Computed values

At the DFT (r2SCAN) level, parkerite-type Rh₃Bi₂S₂ shows an occupation n_4d per Rh atom of 8.2, an E_F-referenced center of mass of the occupied Rh 4d partial DOS of -2.71 eV, an occupation n_6s per Bi atom of 1.9, an E_F-referenced center of mass of the occupied Bi 6s partial DOS of -11.18 eV, an occupation n_6p per Bi atom of 2.8 and an E_F-referenced center of mass of the occupied Bi 6p partial DOS of -3.55 eV.